Relaxed structures from a DFT study of the Si adatom on Si-terminated C11b MoSi2(112)

They can include metastable forms and reference structures, such as a clean host or a free molecule. Learned potentials proposed many of the starting structures, and made any amorphous part.

A slab (Mo20Si51), relaxed in r2SCAN with the first 30 atoms held:
71
Lattice="4.5174 -9.056 0 9.0347 4.528 0 0 0 24" pbc="T T F"
Si 7.899 -6.792 6.5
Si 3.382 -2.264 6.5
Si 7.899 -2.264 6.5
Si 12.417 -2.264 6.5
Si 7.899 2.264 6.5
Si 6.745 -4.528 7.168
Si 11.262 -4.528 7.168
Si 2.228 0 7.168
Si 6.745 0 7.168
Si 11.262 0 7.168
Mo 5.631 -6.792 7.814
Mo 5.631 -2.264 7.814
Mo 10.148 -2.264 7.814
Mo 5.631 2.264 7.814
Mo 10.148 2.264 7.814
Si 4.516 -4.528 8.459
Si 9.034 -4.528 8.459
Si -0.001 0 8.459
Si 4.516 0 8.459
Si 9.034 0 8.459
Si 7.88 -6.792 9.128
Si 3.362 -2.264 9.128
Si 7.88 -2.264 9.128
Si 12.397 -2.264 9.128
Si 7.88 2.264 9.128
Mo 6.765 -4.528 9.773
Mo 11.283 -4.528 9.773
Mo 2.248 0 9.773
Mo 6.765 0 9.773
Mo 11.283 0 9.773
Si 5.633 -6.796 10.383
Si 5.634 -2.264 10.408
Si 10.148 -2.267 10.401
Si 5.636 2.256 10.41
Si 10.153 2.266 10.408
Si 4.493 -4.519 11.089
Si 9.011 -4.532 11.092
Si 4.491 0.001 11.087
Si 9.013 0.001 11.092
Si 9.013 4.516 11.085
Mo 7.886 -6.791 11.736
Mo 3.37 -2.263 11.745
Mo 7.897 -2.261 11.735
Mo 7.886 2.254 11.728
Mo 12.409 -2.258 11.775
Si 11.265 -4.553 12.313
Si 6.746 -4.539 12.326
Si 2.235 0.014 12.342
Si 6.743 -0.013 12.324
Si 11.265 0.002 12.325
Si 5.64 -6.78 13.04
Si 10.143 -2.262 13.135
Si 1.126 -2.257 13.175
Si 5.655 -2.233 13.181
Si 5.651 2.28 13.184
Mo 4.465 -4.506 13.634
Mo 8.974 -4.536 13.649
Mo 13.507 -4.529 13.602
Mo 4.464 0.004 13.636
Mo 8.995 0.005 13.654
Si 7.885 -6.797 14.32
Si 3.403 -2.293 14.313
Si 7.936 -2.173 14.315
Si 7.924 2.336 14.318
Si 3.46 -6.777 14.45
Si 11.169 -4.291 14.744
Si 6.664 -4.121 14.77
Si 2.171 -0.288 14.837
Si 11.203 0.002 14.783
Si 6.641 0.343 14.773
Si 5.646 -7.256 15.538

A slab (Mo20Si51), relaxed in r2SCAN with the first 30 atoms held:
71
Lattice="4.5174 -9.056 0 9.0347 4.528 0 0 0 24" pbc="T T F"
Si 7.899 -6.792 6.5
Si 3.382 -2.264 6.5
Si 7.899 -2.264 6.5
Si 12.417 -2.264 6.5
Si 7.899 2.264 6.5
Si 6.745 -4.528 7.168
Si 11.262 -4.528 7.168
Si 2.228 0 7.168
Si 6.745 0 7.168
Si 11.262 0 7.168
Mo 5.631 -6.792 7.814
Mo 5.631 -2.264 7.814
Mo 10.148 -2.264 7.814
Mo 5.631 2.264 7.814
Mo 10.148 2.264 7.814
Si 4.516 -4.528 8.459
Si 9.034 -4.528 8.459
Si -0.001 0 8.459
Si 4.516 0 8.459
Si 9.034 0 8.459
Si 7.88 -6.792 9.128
Si 3.362 -2.264 9.128
Si 7.88 -2.264 9.128
Si 12.397 -2.264 9.128
Si 7.88 2.264 9.128
Mo 6.765 -4.528 9.773
Mo 11.283 -4.528 9.773
Mo 2.248 0 9.773
Mo 6.765 0 9.773
Mo 11.283 0 9.773
Si 5.632 -6.794 10.413
Si 5.634 -2.267 10.408
Si 10.158 -2.269 10.419
Si 5.635 2.265 10.409
Si 10.154 2.262 10.416
Si 4.496 -4.526 11.088
Si 9.018 -4.528 11.102
Si 13.513 -4.539 11.062
Si 4.495 0 11.09
Si 9.01 0.002 11.089
Mo 7.885 -6.793 11.737
Mo 3.375 -2.256 11.724
Mo 7.897 -2.257 11.736
Mo 7.887 2.257 11.731
Mo 12.408 -2.273 11.782
Si 6.745 -4.536 12.313
Si 2.219 -0.027 12.298
Si 6.745 0.005 12.31
Si 11.258 -0.012 12.311
Si 11.266 -4.519 12.394
Si 5.628 2.264 13.132
Si 5.628 -6.76 13.165
Si 5.658 -2.25 13.177
Si 10.158 -2.267 13.206
Si 1.126 -2.236 13.187
Mo 4.481 -4.493 13.622
Mo 8.971 -4.533 13.637
Mo 13.509 -4.545 13.628
Mo 8.983 0.007 13.643
Mo 4.472 0.011 13.652
Si 7.938 -6.715 14.325
Si 3.399 -2.183 14.303
Si 7.936 -2.244 14.316
Si 7.892 2.248 14.295
Si 3.391 -6.648 14.392
Si 2.165 -4.2 14.741
Si 2.113 0.401 14.709
Si 6.677 -4.313 14.753
Si 6.686 -0.07 14.756
Si 11.167 -4.814 14.917
Si 12.733 -3.602 16.137

A slab (Mo20Si51), relaxed in r2SCAN with the first 30 atoms held:
71
Lattice="4.5174 -9.056 0 9.0347 4.528 0 0 0 24" pbc="T T F"
Si 7.899 -6.792 6.5
Si 3.382 -2.264 6.5
Si 7.899 -2.264 6.5
Si 12.417 -2.264 6.5
Si 7.899 2.264 6.5
Si 6.745 -4.528 7.168
Si 11.262 -4.528 7.168
Si 2.228 0 7.168
Si 6.745 0 7.168
Si 11.262 0 7.168
Mo 5.631 -6.792 7.814
Mo 5.631 -2.264 7.814
Mo 10.148 -2.264 7.814
Mo 5.631 2.264 7.814
Mo 10.148 2.264 7.814
Si 4.516 -4.528 8.459
Si 9.034 -4.528 8.459
Si -0.001 0 8.459
Si 4.516 0 8.459
Si 9.034 0 8.459
Si 7.88 -6.792 9.128
Si 3.362 -2.264 9.128
Si 7.88 -2.264 9.128
Si 12.397 -2.264 9.128
Si 7.88 2.264 9.128
Mo 6.765 -4.528 9.773
Mo 11.283 -4.528 9.773
Mo 2.248 0 9.773
Mo 6.765 0 9.773
Mo 11.283 0 9.773
Si 5.64 -6.788 10.417
Si 5.636 -2.263 10.405
Si 10.154 -2.257 10.413
Si 5.633 2.266 10.416
Si 10.15 2.263 10.41
Si 4.503 -4.527 11.094
Si 8.997 -4.516 11.065
Si 13.529 -4.528 11.094
Si 4.493 -0.003 11.086
Si 9.007 -0.002 11.092
Mo 3.37 -2.269 11.72
Mo 7.887 -2.26 11.73
Mo 12.417 -2.267 11.731
Mo 7.889 2.262 11.74
Mo 7.888 -6.787 11.787
Si 11.257 -4.5 12.297
Si 2.221 0.008 12.315
Si 6.744 0.008 12.314
Si 11.259 0.007 12.308
Si 6.749 -4.541 12.386
Si 5.629 -2.276 13.12
Si 5.628 -6.787 13.21
Si 10.168 -2.284 13.19
Si 5.632 2.241 13.165
Si 10.17 2.238 13.18
Mo 4.459 -4.519 13.627
Mo 8.993 -4.514 13.636
Mo 13.501 -4.538 13.65
Mo 4.483 -0.039 13.63
Mo 8.976 -0.006 13.652
Si 3.406 -2.34 14.306
Si 7.899 -2.279 14.291
Si 12.443 -2.323 14.313
Si 7.922 2.197 14.317
Si 7.913 -6.934 14.389
Si 11.168 -4.879 14.714
Si 2.156 -0.329 14.745
Si 11.211 -0.271 14.745
Si 6.669 -0.135 14.77
Si 6.636 -4.291 14.909
Si 8.2 -5.474 16.15

A slab (Mo20Si51), relaxed in r2SCAN with the first 30 atoms held:
71
Lattice="4.5174 -9.056 0 9.0347 4.528 0 0 0 24" pbc="T T F"
Si 7.899 -6.792 6.5
Si 3.382 -2.264 6.5
Si 7.899 -2.264 6.5
Si 12.417 -2.264 6.5
Si 7.899 2.264 6.5
Si 6.745 -4.528 7.168
Si 11.262 -4.528 7.168
Si 2.228 0 7.168
Si 6.745 0 7.168
Si 11.262 0 7.168
Mo 5.631 -6.792 7.814
Mo 5.631 -2.264 7.814
Mo 10.148 -2.264 7.814
Mo 5.631 2.264 7.814
Mo 10.148 2.264 7.814
Si 4.516 -4.528 8.459
Si 9.034 -4.528 8.459
Si -0.001 0 8.459
Si 4.516 0 8.459
Si 9.034 0 8.459
Si 7.88 -6.792 9.128
Si 3.362 -2.264 9.128
Si 7.88 -2.264 9.128
Si 12.397 -2.264 9.128
Si 7.88 2.264 9.128
Mo 6.765 -4.528 9.773
Mo 11.283 -4.528 9.773
Mo 2.248 0 9.773
Mo 6.765 0 9.773
Mo 11.283 0 9.773
Si 5.632 -6.793 10.413
Si 5.634 -2.266 10.408
Si 10.158 -2.269 10.419
Si 5.635 2.266 10.409
Si 10.154 2.261 10.416
Si 4.496 -4.526 11.088
Si 9.018 -4.528 11.102
Si 13.513 -4.539 11.062
Si 4.495 0 11.09
Si 9.01 0.002 11.089
Mo 7.885 -6.793 11.737
Mo 3.376 -2.256 11.724
Mo 7.897 -2.257 11.736
Mo 7.887 2.257 11.73
Mo 12.408 -2.272 11.782
Si 6.745 -4.535 12.313
Si 2.219 -0.027 12.298
Si 6.746 0.006 12.31
Si 11.258 -0.012 12.311
Si 11.266 -4.519 12.394
Si 5.628 2.264 13.132
Si 5.629 -6.761 13.165
Si 5.658 -2.251 13.177
Si 10.158 -2.268 13.206
Si 1.126 -2.236 13.187
Mo 4.481 -4.493 13.623
Mo 8.971 -4.533 13.636
Mo 13.509 -4.545 13.627
Mo 8.984 0.007 13.643
Mo 4.473 0.011 13.652
Si 7.937 -6.717 14.325
Si 3.399 -2.184 14.303
Si 7.935 -2.247 14.317
Si 7.893 2.247 14.296
Si 3.39 -6.65 14.391
Si 2.165 -4.2 14.742
Si 2.114 0.397 14.709
Si 6.678 -4.324 14.753
Si 6.687 -0.081 14.755
Si 11.167 -4.817 14.916
Si 12.731 -3.603 16.137

A slab (Mo20Si51), relaxed in r2SCAN with the first 30 atoms held:
71
Lattice="4.5174 -9.056 0 9.0347 4.528 0 0 0 24" pbc="T T F"
Si 7.899 -6.792 6.5
Si 3.382 -2.264 6.5
Si 7.899 -2.264 6.5
Si 12.417 -2.264 6.5
Si 7.899 2.264 6.5
Si 6.745 -4.528 7.168
Si 11.262 -4.528 7.168
Si 2.228 0 7.168
Si 6.745 0 7.168
Si 11.262 0 7.168
Mo 5.631 -6.792 7.814
Mo 5.631 -2.264 7.814
Mo 10.148 -2.264 7.814
Mo 5.631 2.264 7.814
Mo 10.148 2.264 7.814
Si 4.516 -4.528 8.459
Si 9.034 -4.528 8.459
Si -0.001 0 8.459
Si 4.516 0 8.459
Si 9.034 0 8.459
Si 7.88 -6.792 9.128
Si 3.362 -2.264 9.128
Si 7.88 -2.264 9.128
Si 12.397 -2.264 9.128
Si 7.88 2.264 9.128
Mo 6.765 -4.528 9.773
Mo 11.283 -4.528 9.773
Mo 2.248 0 9.773
Mo 6.765 0 9.773
Mo 11.283 0 9.773
Si 5.633 -6.789 10.384
Si 5.631 -2.264 10.402
Si 10.15 -2.264 10.401
Si 5.636 2.263 10.409
Si 10.155 2.272 10.41
Si 4.5 -4.516 11.082
Si 9.01 -4.534 11.088
Si 13.527 -4.534 11.091
Si 4.493 0.003 11.093
Si 9.01 0 11.09
Mo 7.888 -6.795 11.739
Mo 3.371 -2.254 11.728
Mo 7.891 -2.26 11.747
Mo 7.891 2.259 11.738
Mo 12.41 -2.273 11.774
Si 6.755 -4.543 12.342
Si 11.266 -4.522 12.332
Si 2.229 0.012 12.328
Si 6.737 -0.008 12.316
Si 11.273 0.033 12.307
Si 5.644 -6.807 13.046
Si 10.139 -2.297 13.122
Si 5.643 -2.257 13.172
Si 10.17 2.237 13.17
Si 5.652 2.258 13.178
Mo 4.484 -4.531 13.591
Mo 8.994 -4.536 13.638
Mo 8.977 -0.001 13.647
Mo 8.976 4.499 13.638
Mo 4.46 0.002 13.653
Si 7.881 -6.787 14.324
Si 3.428 -2.372 14.325
Si 7.927 -2.215 14.315
Si 7.923 2.244 14.317
Si 3.519 -6.845 14.475
Si 11.181 -0.392 14.708
Si 11.172 -4.75 14.788
Si 6.691 -4.192 14.827
Si 2.139 -0.433 14.763
Si 6.655 0.13 14.774
Si 5.671 -6.259 15.551

A slab (Mo36Si90), relaxed in r2SCAN with the first 54 atoms held:
126
Lattice="-4.5174 13.584 0 -13.5521 0 0 0 0 24" pbc="T T F"
Si -10.17 2.264 6.5
Si -5.653 2.264 6.5
Si -1.136 2.264 6.5
Si -14.688 6.792 6.5
Si -10.17 6.792 6.5
Si -5.653 6.792 6.5
Si -14.688 11.32 6.5
Si -10.17 11.32 6.5
Si -5.653 11.32 6.5
Si -11.325 0 7.168
Si -6.807 0 7.168
Si -2.29 0 7.168
Si -11.325 4.528 7.168
Si -6.807 4.528 7.168
Si -2.29 4.528 7.168
Si -15.842 9.056 7.168
Si -11.325 9.056 7.168
Si -6.807 9.056 7.168
Mo -12.439 2.264 7.814
Mo -7.921 2.264 7.814
Mo -3.404 2.264 7.814
Mo -12.439 6.792 7.814
Mo -7.921 6.792 7.814
Mo -3.404 6.792 7.814
Mo -16.956 11.32 7.814
Mo -12.439 11.32 7.814
Mo -7.921 11.32 7.814
Si -9.036 0 8.459
Si -4.518 0 8.459
Si -0.001 0 8.459
Si -13.553 4.528 8.459
Si -9.036 4.528 8.459
Si -4.518 4.528 8.459
Si -13.553 9.056 8.459
Si -9.036 9.056 8.459
Si -4.518 9.056 8.459
Si -10.19 2.264 9.128
Si -5.672 2.264 9.128
Si -1.155 2.264 9.128
Si -14.707 6.792 9.128
Si -10.19 6.792 9.128
Si -5.672 6.792 9.128
Si -14.707 11.32 9.128
Si -10.19 11.32 9.128
Si -5.672 11.32 9.128
Mo -11.304 0 9.773
Mo -6.787 0 9.773
Mo -2.269 0 9.773
Mo -11.304 4.528 9.773
Mo -6.787 4.528 9.773
Mo -2.269 4.528 9.773
Mo -15.821 9.056 9.773
Mo -11.304 9.056 9.773
Mo -6.787 9.056 9.773
Si -12.434 2.26 10.415
Si -7.917 2.26 10.415
Si -3.399 2.26 10.415
Si -12.434 6.787 10.415
Si -7.917 6.787 10.415
Si -3.399 6.787 10.415
Si -16.951 11.316 10.415
Si -12.434 11.316 10.415
Si -7.917 11.316 10.415
Si -9.059 -0.001 11.091
Si -4.542 -0.001 11.091
Si -0.024 -0.001 11.091
Si -13.576 4.527 11.091
Si -9.059 4.527 11.091
Si -4.542 4.527 11.091
Si -13.576 9.055 11.091
Si -9.059 9.055 11.091
Si -4.542 9.055 11.091
Mo -10.177 2.265 11.736
Mo -5.659 2.265 11.736
Mo -1.142 2.265 11.736
Mo -14.694 6.793 11.736
Mo -10.177 6.793 11.736
Mo -5.66 6.793 11.736
Mo -14.694 11.321 11.736
Mo -10.177 11.321 11.736
Mo -5.66 11.321 11.736
Si -11.328 4.514 12.312
Si -6.81 4.514 12.312
Si -2.293 4.514 12.312
Si -15.845 9.042 12.312
Si -11.328 9.042 12.312
Si -6.81 9.042 12.312
Si -15.845 13.57 12.312
Si -11.328 13.57 12.312
Si -6.81 13.57 12.312
Si -12.424 2.287 13.19
Si -7.907 2.287 13.19
Si -3.39 2.287 13.19
Si -12.424 6.815 13.19
Si -7.907 6.815 13.19
Si -3.39 6.815 13.19
Si -16.942 11.343 13.19
Si -12.425 11.343 13.19
Si -7.907 11.343 13.19
Mo -9.09 0.002 13.646
Mo -4.573 0.002 13.646
Mo -0.056 0.002 13.646
Mo -13.608 4.53 13.646
Mo -9.09 4.53 13.646
Mo -4.573 4.53 13.646
Mo -13.608 9.058 13.646
Mo -9.09 9.058 13.646
Mo -4.573 9.058 13.646
Si -10.153 2.335 14.316
Si -5.636 2.335 14.316
Si -1.118 2.335 14.316
Si -14.67 6.863 14.316
Si -10.153 6.863 14.316
Si -5.636 6.863 14.316
Si -14.67 11.391 14.316
Si -10.153 11.391 14.316
Si -5.636 11.391 14.316
Si -11.414 0.325 14.745
Si -6.897 0.325 14.745
Si -2.379 0.325 14.745
Si -11.414 4.853 14.745
Si -6.897 4.853 14.745
Si -2.379 4.853 14.745
Si -15.931 9.381 14.745
Si -11.414 9.381 14.745
Si -6.897 9.381 14.745

A slab (Mo36Si91), relaxed in r2SCAN with the first 54 atoms held:
127
Lattice="-4.5174 13.584 0 -13.5521 0 0 0 0 24" pbc="T T F"
Si -10.17 2.264 6.5
Si -5.653 2.264 6.5
Si -1.136 2.264 6.5
Si -14.688 6.792 6.5
Si -10.17 6.792 6.5
Si -5.653 6.792 6.5
Si -14.688 11.32 6.5
Si -10.17 11.32 6.5
Si -5.653 11.32 6.5
Si -11.325 0 7.168
Si -6.807 0 7.168
Si -2.29 0 7.168
Si -11.325 4.528 7.168
Si -6.807 4.528 7.168
Si -2.29 4.528 7.168
Si -15.842 9.056 7.168
Si -11.325 9.056 7.168
Si -6.807 9.056 7.168
Mo -12.439 2.264 7.814
Mo -7.921 2.264 7.814
Mo -3.404 2.264 7.814
Mo -12.439 6.792 7.814
Mo -7.921 6.792 7.814
Mo -3.404 6.792 7.814
Mo -16.956 11.32 7.814
Mo -12.439 11.32 7.814
Mo -7.921 11.32 7.814
Si -9.036 0 8.459
Si -4.518 0 8.459
Si -0.001 0 8.459
Si -13.553 4.528 8.459
Si -9.036 4.528 8.459
Si -4.518 4.528 8.459
Si -13.553 9.056 8.459
Si -9.036 9.056 8.459
Si -4.518 9.056 8.459
Si -10.19 2.264 9.128
Si -5.672 2.264 9.128
Si -1.155 2.264 9.128
Si -14.707 6.792 9.128
Si -10.19 6.792 9.128
Si -5.672 6.792 9.128
Si -14.707 11.32 9.128
Si -10.19 11.32 9.128
Si -5.672 11.32 9.128
Mo -11.304 0 9.773
Mo -6.787 0 9.773
Mo -2.269 0 9.773
Mo -11.304 4.528 9.773
Mo -6.787 4.528 9.773
Mo -2.269 4.528 9.773
Mo -15.821 9.056 9.773
Mo -11.304 9.056 9.773
Mo -6.787 9.056 9.773
Si -12.437 2.268 10.388
Si -7.921 2.263 10.407
Si -3.4 2.267 10.402
Si -12.433 6.789 10.41
Si -7.917 6.791 10.412
Si -3.398 6.801 10.413
Si -16.95 11.325 10.412
Si -12.434 11.32 10.413
Si -7.915 11.32 10.415
Si -9.06 0 11.095
Si -13.57 4.539 11.083
Si -9.062 4.525 11.085
Si -4.544 4.531 11.09
Si -13.572 9.057 11.088
Si -9.059 9.054 11.094
Si -4.541 9.058 11.09
Si -9.059 13.581 11.094
Si -4.541 13.581 11.089
Mo -10.184 2.258 11.737
Mo -5.659 2.264 11.736
Mo -14.699 6.802 11.726
Mo -10.179 6.795 11.746
Mo -5.658 6.793 11.738
Mo -14.691 11.313 11.736
Mo -10.175 11.325 11.742
Mo -5.658 11.317 11.735
Mo -1.144 2.256 11.775
Si -11.326 0.01 12.323
Si -2.286 0.014 12.328
Si -11.316 4.513 12.341
Si -6.813 4.531 12.317
Si -2.28 4.569 12.305
Si -11.326 9.04 12.313
Si -15.841 9.068 12.313
Si -6.807 9.069 12.314
Si -11.33 13.576 12.318
Si -12.425 2.249 13.051
Si -3.425 2.232 13.118
Si -7.905 2.263 13.184
Si -12.423 6.792 13.176
Si -7.899 6.779 13.185
Si -3.387 6.769 13.19
Si -16.937 11.286 13.18
Si -12.422 11.336 13.184
Si -7.903 11.306 13.191
Mo -13.588 4.526 13.593
Mo -9.076 4.518 13.63
Mo -4.579 4.528 13.646
Mo -13.6 9.037 13.642
Mo -4.572 9.055 13.646
Mo -4.572 13.553 13.633
Mo -9.099 0.002 13.653
Mo -4.574 0.008 13.655
Mo -9.085 9.063 13.653
Si -10.191 2.275 14.323
Si -5.65 2.273 14.309
Si -14.653 6.699 14.322
Si -5.649 6.746 14.318
Si -10.134 6.855 14.318
Si -14.649 11.221 14.318
Si -5.638 11.254 14.312
Si -10.163 11.373 14.322
Si -0.971 2.2 14.493
Si -2.376 4.094 14.687
Si -15.929 8.695 14.742
Si -11.41 9.337 14.749
Si -6.904 0.167 14.775
Si -6.899 4.438 14.782
Si -11.376 4.894 14.822
Si -6.881 8.815 14.76
Si -15.937 13.159 14.753
Si -6.885 13.267 14.766
Si -12.385 2.833 15.554

A slab (Mo36Si91), relaxed in r2SCAN with the first 54 atoms held:
127
Lattice="-4.5174 13.584 0 -13.5521 0 0 0 0 24" pbc="T T F"
Si -10.17 2.264 6.5
Si -5.653 2.264 6.5
Si -1.136 2.264 6.5
Si -14.688 6.792 6.5
Si -10.17 6.792 6.5
Si -5.653 6.792 6.5
Si -14.688 11.32 6.5
Si -10.17 11.32 6.5
Si -5.653 11.32 6.5
Si -11.325 0 7.168
Si -6.807 0 7.168
Si -2.29 0 7.168
Si -11.325 4.528 7.168
Si -6.807 4.528 7.168
Si -2.29 4.528 7.168
Si -15.842 9.056 7.168
Si -11.325 9.056 7.168
Si -6.807 9.056 7.168
Mo -12.439 2.264 7.814
Mo -7.921 2.264 7.814
Mo -3.404 2.264 7.814
Mo -12.439 6.792 7.814
Mo -7.921 6.792 7.814
Mo -3.404 6.792 7.814
Mo -16.956 11.32 7.814
Mo -12.439 11.32 7.814
Mo -7.921 11.32 7.814
Si -9.036 0 8.459
Si -4.518 0 8.459
Si -0.001 0 8.459
Si -13.553 4.528 8.459
Si -9.036 4.528 8.459
Si -4.518 4.528 8.459
Si -13.553 9.056 8.459
Si -9.036 9.056 8.459
Si -4.518 9.056 8.459
Si -10.19 2.264 9.128
Si -5.672 2.264 9.128
Si -1.155 2.264 9.128
Si -14.707 6.792 9.128
Si -10.19 6.792 9.128
Si -5.672 6.792 9.128
Si -14.707 11.32 9.128
Si -10.19 11.32 9.128
Si -5.672 11.32 9.128
Mo -11.304 0 9.773
Mo -6.787 0 9.773
Mo -2.269 0 9.773
Mo -11.304 4.528 9.773
Mo -6.787 4.528 9.773
Mo -2.269 4.528 9.773
Mo -15.821 9.056 9.773
Mo -11.304 9.056 9.773
Mo -6.787 9.056 9.773
Si -12.435 2.266 10.408
Si -7.915 2.264 10.414
Si -3.399 2.255 10.413
Si -12.437 6.788 10.387
Si -7.92 6.788 10.41
Si -3.401 6.789 10.402
Si -16.951 11.32 10.411
Si -12.431 11.317 10.412
Si -7.916 11.313 10.413
Si -9.059 0.003 11.09
Si -13.573 4.517 11.084
Si -9.063 4.529 11.087
Si -4.543 4.526 11.089
Si -13.577 9.062 11.09
Si -9.059 9.054 11.095
Si -4.541 9.059 11.093
Si -9.055 13.582 11.089
Si -4.539 13.582 11.09
Mo -10.18 2.259 11.749
Mo -5.657 2.266 11.734
Mo -1.147 2.253 11.729
Mo -10.186 6.793 11.739
Mo -5.659 6.796 11.731
Mo -14.693 11.325 11.739
Mo -10.173 11.322 11.735
Mo -5.656 11.321 11.736
Mo -14.697 6.802 11.778
Si -11.326 0.007 12.311
Si -11.317 4.543 12.342
Si -6.815 4.518 12.321
Si -2.284 4.492 12.307
Si -15.839 9.05 12.327
Si -11.324 9.045 12.322
Si -6.814 9.041 12.317
Si -11.32 13.572 12.31
Si -6.807 13.568 12.315
Si -12.428 6.806 13.049
Si -3.427 6.823 13.122
Si -12.428 2.268 13.168
Si -7.897 2.291 13.183
Si -3.386 2.288 13.192
Si -7.905 6.811 13.195
Si -16.94 11.33 13.18
Si -7.902 11.334 13.191
Si -12.415 11.35 13.171
Mo -4.566 0.003 13.64
Mo -0.045 0.008 13.65
Mo -13.592 4.527 13.597
Mo -9.086 4.528 13.633
Mo -4.577 4.534 13.642
Mo -13.609 9.092 13.638
Mo -9.101 9.044 13.651
Mo -4.567 9.062 13.654
Mo -13.605 13.58 13.651
Si -10.143 2.218 14.317
Si -5.63 2.342 14.318
Si -1.106 2.351 14.325
Si -10.188 6.781 14.325
Si -5.641 6.862 14.309
Si -14.678 11.345 14.313
Si -10.13 11.412 14.316
Si -5.641 11.39 14.317
Si -14.544 6.849 14.485
Si -6.881 0.334 14.743
Si -2.378 0.343 14.748
Si -2.385 4.929 14.698
Si -11.383 4.194 14.829
Si -6.912 4.858 14.768
Si -15.92 9.267 14.776
Si -6.91 9.366 14.759
Si -11.408 9.472 14.755
Si -15.915 13.507 14.765
Si -12.397 6.256 15.554

A slab (Mo36Si91), relaxed in r2SCAN with the first 54 atoms held:
127
Lattice="-4.5174 13.584 0 -13.5521 0 0 0 0 24" pbc="T T F"
Si -10.17 2.264 6.5
Si -5.653 2.264 6.5
Si -1.136 2.264 6.5
Si -14.688 6.792 6.5
Si -10.17 6.792 6.5
Si -5.653 6.792 6.5
Si -14.688 11.32 6.5
Si -10.17 11.32 6.5
Si -5.653 11.32 6.5
Si -11.325 0 7.168
Si -6.807 0 7.168
Si -2.29 0 7.168
Si -11.325 4.528 7.168
Si -6.807 4.528 7.168
Si -2.29 4.528 7.168
Si -15.842 9.056 7.168
Si -11.325 9.056 7.168
Si -6.807 9.056 7.168
Mo -12.439 2.264 7.814
Mo -7.921 2.264 7.814
Mo -3.404 2.264 7.814
Mo -12.439 6.792 7.814
Mo -7.921 6.792 7.814
Mo -3.404 6.792 7.814
Mo -16.956 11.32 7.814
Mo -12.439 11.32 7.814
Mo -7.921 11.32 7.814
Si -9.036 0 8.459
Si -4.518 0 8.459
Si -0.001 0 8.459
Si -13.553 4.528 8.459
Si -9.036 4.528 8.459
Si -4.518 4.528 8.459
Si -13.553 9.056 8.459
Si -9.036 9.056 8.459
Si -4.518 9.056 8.459
Si -10.19 2.264 9.128
Si -5.672 2.264 9.128
Si -1.155 2.264 9.128
Si -14.707 6.792 9.128
Si -10.19 6.792 9.128
Si -5.672 6.792 9.128
Si -14.707 11.32 9.128
Si -10.19 11.32 9.128
Si -5.672 11.32 9.128
Mo -11.304 0 9.773
Mo -6.787 0 9.773
Mo -2.269 0 9.773
Mo -11.304 4.528 9.773
Mo -6.787 4.528 9.773
Mo -2.269 4.528 9.773
Mo -15.821 9.056 9.773
Mo -11.304 9.056 9.773
Mo -6.787 9.056 9.773
Si -12.428 2.269 10.421
Si -7.919 2.257 10.422
Si -3.401 2.261 10.41
Si -12.433 6.789 10.408
Si -7.915 6.788 10.418
Si -3.402 6.791 10.409
Si -16.951 11.32 10.413
Si -12.432 11.319 10.414
Si -7.915 11.314 10.414
Si -9.059 -0.001 11.092
Si -0.023 0.002 11.093
Si -13.569 4.531 11.095
Si -9.075 4.536 11.069
Si -4.542 4.526 11.093
Si -13.577 9.056 11.086
Si -9.057 9.052 11.089
Si -4.54 9.054 11.09
Si -9.057 13.581 11.09
Mo -5.66 2.26 11.734
Mo -1.142 2.266 11.739
Mo -14.7 6.799 11.728
Mo -10.182 6.797 11.731
Mo -5.66 6.794 11.736
Mo -14.693 11.311 11.731
Mo -10.171 11.318 11.733
Mo -5.657 11.323 11.737
Mo -10.183 2.27 11.787
Si -11.327 0.018 12.315
Si -6.817 4.505 12.294
Si -2.295 4.531 12.306
Si -11.325 9.045 12.307
Si -6.809 9.04 12.314
Si -15.843 9.063 12.31
Si -11.327 13.568 12.316
Si -6.804 13.568 12.311
Si -11.319 4.528 12.393
Si -12.443 6.805 13.139
Si -12.44 2.283 13.199
Si -7.911 2.27 13.197
Si -3.39 2.279 13.181
Si -7.915 6.803 13.191
Si -3.39 6.794 13.188
Si -16.936 11.31 13.18
Si -12.414 11.326 13.188
Si -7.907 11.336 13.191
Mo -9.069 4.532 13.646
Mo -13.623 4.558 13.622
Mo -13.604 9.044 13.647
Mo -9.092 9.049 13.642
Mo -4.566 9.066 13.645
Mo -13.596 13.546 13.632
Mo -9.084 13.58 13.647
Mo -0.049 0.007 13.651
Mo -4.567 4.528 13.652
Si -5.654 2.32 14.311
Si -1.102 2.324 14.319
Si -14.687 6.793 14.307
Si -10.165 6.824 14.3
Si -5.646 6.868 14.315
Si -14.676 11.258 14.305
Si -10.166 11.378 14.312
Si -5.633 11.383 14.316
Si -10.155 2.142 14.389
Si -2.371 0.281 14.745
Si -2.338 4.609 14.749
Si -6.88 4.818 14.713
Si -11.39 9.32 14.743
Si -6.9 9.365 14.75
Si -15.907 13.292 14.75
Si -6.888 0.265 14.762
Si -15.915 8.924 14.765
Si -11.457 4.873 14.909
Si -9.938 3.633 16.133
